Relaxed structures from a DFT study of CH3CHI adsorbed on Ru(0001) precovered with 5.9 Cl per nm²

They can include metastable forms and reference structures, such as a clean host or a free molecule. Learned potentials proposed many of the starting structures, and made any amorphous part.

A slab (C2Cl6H4IRu64), relaxed in rev-vdW-DF2 with the first 32 atoms held:
77
Lattice="10.8425 0 0 -5.4212 9.3898 0 0 0 25" pbc="T T F"
Ru 0 1.565 6
Ru 2.711 1.565 6
Ru 5.421 1.565 6
Ru 8.132 1.565 6
Ru -1.355 3.912 6
Ru 1.355 3.912 6
Ru 4.066 3.912 6
Ru 6.777 3.912 6
Ru -2.711 6.26 6
Ru 0 6.26 6
Ru 2.711 6.26 6
Ru 5.421 6.26 6
Ru -4.066 8.607 6
Ru -1.355 8.607 6
Ru 1.355 8.607 6
Ru 4.066 8.607 6
Ru 1.355 0.783 8.138
Ru 4.066 0.783 8.138
Ru 6.777 0.783 8.138
Ru 9.487 0.783 8.138
Ru 0 3.13 8.138
Ru 2.711 3.13 8.138
Ru 5.421 3.13 8.138
Ru 8.132 3.13 8.138
Ru -1.355 5.477 8.138
Ru 1.355 5.477 8.138
Ru 4.066 5.477 8.138
Ru 6.777 5.477 8.138
Ru -2.711 7.825 8.138
Ru 0 7.825 8.138
Ru 2.711 7.825 8.138
Ru 5.421 7.825 8.138
Ru 0.012 1.56 10.268
Ru 2.725 1.562 10.285
Ru 5.415 1.564 10.27
Ru 8.131 1.557 10.265
Ru -1.357 3.904 10.262
Ru 1.365 3.912 10.257
Ru 4.072 3.894 10.278
Ru 6.778 3.913 10.265
Ru -2.708 6.259 10.273
Ru 0.007 6.255 10.263
Ru 2.703 6.266 10.263
Ru 5.431 6.266 10.272
Ru -4.064 8.608 10.276
Ru -1.349 8.614 10.279
Ru 1.352 8.612 10.271
Ru 4.062 8.6 10.272
Ru 1.366 0.771 12.327
Ru 6.762 0.763 12.332
Ru 9.487 0.807 12.308
Ru 0.004 3.12 12.307
Ru 2.687 3.149 12.336
Ru 8.141 3.117 12.312
Ru 5.448 3.155 12.337
Ru 1.353 5.445 12.311
Ru 6.774 5.445 12.324
Ru -1.35 5.49 12.302
Ru 4.055 5.504 12.292
Ru -2.723 7.829 12.338
Ru 0 7.784 12.328
Ru 2.712 7.81 12.321
Ru 5.422 7.841 12.34
Ru 4.091 0.81 12.414
Cl 9.48 2.293 14.28
Cl -1.059 6.708 14.347
Cl 3.767 6.965 14.328
Cl -4.127 8.769 14.323
Cl 1.727 4.192 14.354
Cl 6.177 4.315 14.383
C 4.194 0.731 14.538
H -1.538 9.12 14.858
I 6.425 0.49 14.954
H 4.08 2.779 15.312
H 2.588 1.818 15.4
C 3.685 1.774 15.503
H 3.904 1.5 16.549

A slab (C2Cl6H4IRu64), relaxed in rev-vdW-DF2 with the first 32 atoms held:
77
Lattice="10.8425 0 0 -5.4212 9.3898 0 0 0 25" pbc="T T F"
Ru 0 1.565 6
Ru 2.711 1.565 6
Ru 5.421 1.565 6
Ru 8.132 1.565 6
Ru -1.355 3.912 6
Ru 1.355 3.912 6
Ru 4.066 3.912 6
Ru 6.777 3.912 6
Ru -2.711 6.26 6
Ru 0 6.26 6
Ru 2.711 6.26 6
Ru 5.421 6.26 6
Ru -4.066 8.607 6
Ru -1.355 8.607 6
Ru 1.355 8.607 6
Ru 4.066 8.607 6
Ru 1.355 0.783 8.138
Ru 4.066 0.783 8.138
Ru 6.777 0.783 8.138
Ru 9.487 0.783 8.138
Ru 0 3.13 8.138
Ru 2.711 3.13 8.138
Ru 5.421 3.13 8.138
Ru 8.132 3.13 8.138
Ru -1.355 5.477 8.138
Ru 1.355 5.477 8.138
Ru 4.066 5.477 8.138
Ru 6.777 5.477 8.138
Ru -2.711 7.825 8.138
Ru 0 7.825 8.138
Ru 2.711 7.825 8.138
Ru 5.421 7.825 8.138
Ru 0.008 1.563 10.274
Ru 2.725 1.568 10.283
Ru 5.418 1.562 10.258
Ru 8.134 1.563 10.262
Ru -1.355 3.905 10.268
Ru 1.361 3.911 10.266
Ru 4.069 3.896 10.277
Ru 6.776 3.911 10.258
Ru -2.709 6.256 10.264
Ru 0.008 6.255 10.268
Ru 2.707 6.266 10.266
Ru 5.429 6.261 10.272
Ru -4.058 8.61 10.273
Ru -1.355 8.614 10.272
Ru 1.362 8.613 10.268
Ru 4.068 8.602 10.274
Ru 1.357 0.756 12.328
Ru 6.764 0.766 12.321
Ru 9.472 0.808 12.311
Ru 0.009 3.138 12.33
Ru 2.691 3.147 12.337
Ru 5.439 3.145 12.328
Ru 8.136 3.112 12.309
Ru 6.768 5.441 12.32
Ru -1.374 5.497 12.311
Ru 1.348 5.462 12.315
Ru 4.044 5.506 12.306
Ru -2.696 7.778 12.331
Ru 0.043 7.837 12.317
Ru 2.731 7.807 12.337
Ru 5.46 7.857 12.328
Ru 4.058 0.796 12.391
Cl 9.22 2.261 14.319
Cl 1.472 4.016 14.303
Cl 6.041 4.304 14.379
Cl -1.957 6.53 14.402
Cl 3.552 6.803 14.384
Cl -4.667 9.082 14.407
C 3.975 0.621 14.484
I 0.705 9.146 14.72
H -1.957 9.089 14.793
H 4.325 2.623 15.312
C 3.772 1.699 15.512
H 2.696 1.943 15.504
H 4.009 1.347 16.531

A slab (C2Cl6H4IRu64), relaxed in rev-vdW-DF2 with the first 32 atoms held:
77
Lattice="10.8425 0 0 -5.4212 9.3898 0 0 0 25" pbc="T T F"
Ru 0 1.565 6
Ru 2.711 1.565 6
Ru 5.421 1.565 6
Ru 8.132 1.565 6
Ru -1.355 3.912 6
Ru 1.355 3.912 6
Ru 4.066 3.912 6
Ru 6.777 3.912 6
Ru -2.711 6.26 6
Ru 0 6.26 6
Ru 2.711 6.26 6
Ru 5.421 6.26 6
Ru -4.066 8.607 6
Ru -1.355 8.607 6
Ru 1.355 8.607 6
Ru 4.066 8.607 6
Ru 1.355 0.783 8.138
Ru 4.066 0.783 8.138
Ru 6.777 0.783 8.138
Ru 9.487 0.783 8.138
Ru 0 3.13 8.138
Ru 2.711 3.13 8.138
Ru 5.421 3.13 8.138
Ru 8.132 3.13 8.138
Ru -1.355 5.477 8.138
Ru 1.355 5.477 8.138
Ru 4.066 5.477 8.138
Ru 6.777 5.477 8.138
Ru -2.711 7.825 8.138
Ru 0 7.825 8.138
Ru 2.711 7.825 8.138
Ru 5.421 7.825 8.138
Ru 0 1.563 10.264
Ru 2.722 1.554 10.277
Ru 5.42 1.554 10.283
Ru 8.134 1.557 10.258
Ru -1.352 3.917 10.261
Ru 1.359 3.913 10.271
Ru 4.072 3.912 10.276
Ru 6.774 3.904 10.271
Ru -2.709 6.265 10.263
Ru 0.007 6.258 10.268
Ru 2.718 6.25 10.271
Ru 5.425 6.265 10.269
Ru -4.053 8.609 10.273
Ru -1.346 8.614 10.268
Ru 1.344 8.608 10.276
Ru 4.081 8.611 10.262
Ru 1.324 0.804 12.33
Ru 6.806 0.794 12.333
Ru 9.462 0.799 12.31
Ru 0.016 3.12 12.305
Ru 2.724 3.139 12.327
Ru 5.406 3.126 12.33
Ru 8.127 3.131 12.311
Ru -1.371 5.473 12.308
Ru 1.332 5.495 12.327
Ru 4.081 5.47 12.34
Ru 6.802 5.468 12.308
Ru -2.716 7.845 12.331
Ru 0.009 7.79 12.338
Ru 2.746 7.822 12.291
Ru 5.411 7.831 12.318
Ru 4.08 0.749 12.409
Cl 8.188 1.12 14.349
Cl 4.237 3.885 14.324
Cl 8.085 4.733 14.281
Cl 4.142 7.339 14.326
Cl 0.893 2.241 14.357
Cl 0.647 6.576 14.386
C 3.955 0.698 14.535
H 3.246 1.47 14.856
I -2.788 8.277 14.954
H 0.367 9.161 15.305
H 5.698 1.544 15.404
C 5.114 0.614 15.499
H 4.765 0.555 16.545

A slab (C2Cl6H4IRu64), relaxed in rev-vdW-DF2 with the first 32 atoms held:
77
Lattice="10.8425 0 0 -5.4212 9.3898 0 0 0 25" pbc="T T F"
Ru 0 1.565 6
Ru 2.711 1.565 6
Ru 5.421 1.565 6
Ru 8.132 1.565 6
Ru -1.355 3.912 6
Ru 1.355 3.912 6
Ru 4.066 3.912 6
Ru 6.777 3.912 6
Ru -2.711 6.26 6
Ru 0 6.26 6
Ru 2.711 6.26 6
Ru 5.421 6.26 6
Ru -4.066 8.607 6
Ru -1.355 8.607 6
Ru 1.355 8.607 6
Ru 4.066 8.607 6
Ru 1.355 0.783 8.138
Ru 4.066 0.783 8.138
Ru 6.777 0.783 8.138
Ru 9.487 0.783 8.138
Ru 0 3.13 8.138
Ru 2.711 3.13 8.138
Ru 5.421 3.13 8.138
Ru 8.132 3.13 8.138
Ru -1.355 5.477 8.138
Ru 1.355 5.477 8.138
Ru 4.066 5.477 8.138
Ru 6.777 5.477 8.138
Ru -2.711 7.825 8.138
Ru 0 7.825 8.138
Ru 2.711 7.825 8.138
Ru 5.421 7.825 8.138
Ru 0.007 1.568 10.257
Ru 2.715 1.551 10.271
Ru 5.423 1.563 10.27
Ru 8.135 1.562 10.269
Ru -1.35 3.911 10.263
Ru 1.353 3.907 10.267
Ru 4.076 3.916 10.267
Ru 6.773 3.908 10.278
Ru -2.702 6.265 10.265
Ru -0.005 6.262 10.27
Ru 2.718 6.257 10.269
Ru 5.425 6.263 10.269
Ru -4.052 8.599 10.268
Ru -1.362 8.606 10.282
Ru 1.353 8.608 10.276
Ru 4.067 8.61 10.259
Ru 1.336 0.809 12.313
Ru 4.084 0.792 12.333
Ru 6.776 0.794 12.345
Ru 9.482 0.772 12.299
Ru 0.008 3.102 12.325
Ru 5.424 3.111 12.326
Ru 2.739 3.158 12.308
Ru 8.159 3.155 12.317
Ru -1.377 5.445 12.332
Ru 1.33 5.505 12.307
Ru 4.05 5.452 12.331
Ru 6.745 5.504 12.332
Ru 0 7.786 12.333
Ru 2.728 7.845 12.311
Ru 5.42 7.813 12.313
Ru -2.702 7.853 12.402
Cl 5.278 1.572 14.313
Cl 3.008 9.383 14.325
Cl 0.792 1.987 14.388
Cl -2.084 4.26 14.388
Cl 3.345 4.408 14.398
Cl 0.853 6.744 14.357
C -2.876 8.115 14.491
I 6.043 6.817 14.718
H -3.365 9.07 14.726
H -1.586 6.69 15.541
C -1.946 7.722 15.608
H -1.067 8.387 15.557
H -2.415 7.879 16.594

A slab (C2Cl6H4IRu64), relaxed in rev-vdW-DF2 with the first 32 atoms held:
77
Lattice="10.8425 0 0 -5.4212 9.3898 0 0 0 25" pbc="T T F"
Ru 0 1.565 6
Ru 2.711 1.565 6
Ru 5.421 1.565 6
Ru 8.132 1.565 6
Ru -1.355 3.912 6
Ru 1.355 3.912 6
Ru 4.066 3.912 6
Ru 6.777 3.912 6
Ru -2.711 6.26 6
Ru 0 6.26 6
Ru 2.711 6.26 6
Ru 5.421 6.26 6
Ru -4.066 8.607 6
Ru -1.355 8.607 6
Ru 1.355 8.607 6
Ru 4.066 8.607 6
Ru 1.355 0.783 8.138
Ru 4.066 0.783 8.138
Ru 6.777 0.783 8.138
Ru 9.487 0.783 8.138
Ru 0 3.13 8.138
Ru 2.711 3.13 8.138
Ru 5.421 3.13 8.138
Ru 8.132 3.13 8.138
Ru -1.355 5.477 8.138
Ru 1.355 5.477 8.138
Ru 4.066 5.477 8.138
Ru 6.777 5.477 8.138
Ru -2.711 7.825 8.138
Ru 0 7.825 8.138
Ru 2.711 7.825 8.138
Ru 5.421 7.825 8.138
Ru 0.006 1.559 10.265
Ru 2.713 1.559 10.264
Ru 5.423 1.564 10.271
Ru 8.136 1.56 10.275
Ru -1.349 3.921 10.281
Ru 1.356 3.912 10.272
Ru 4.065 3.905 10.266
Ru 6.775 3.911 10.269
Ru -2.696 6.248 10.257
Ru -0.006 6.254 10.278
Ru 2.708 6.266 10.266
Ru 5.429 6.26 10.269
Ru -4.068 8.611 10.271
Ru -1.338 8.598 10.264
Ru 1.358 8.6 10.271
Ru 4.068 8.602 10.264
Ru 6.76 0.739 12.318
Ru 1.38 0.788 12.324
Ru 4.038 0.784 12.321
Ru 9.515 0.806 12.322
Ru -0.018 3.097 12.326
Ru 2.706 3.131 12.322
Ru 5.444 3.13 12.324
Ru 8.084 3.139 12.323
Ru 1.374 5.467 12.32
Ru 4.057 5.458 12.298
Ru 6.792 5.495 12.321
Ru -2.701 7.79 12.306
Ru 0.015 7.838 12.333
Ru 2.745 7.835 12.33
Ru 5.38 7.84 12.329
Ru -1.341 5.467 12.404
Cl 2.71 4.736 14.272
Cl 2.7 1.125 14.365
Cl -0.776 2.054 14.387
Cl 6.612 3.036 14.411
Cl 4.061 7.903 14.4
Cl 0.571 8.986 14.385
C -1.468 5.315 14.484
I -3.346 6.736 14.703
H -2.017 4.417 14.796
H 0.062 6.642 15.326
H 0.304 4.894 15.531
C -0.455 5.697 15.526
H -0.892 5.726 16.538
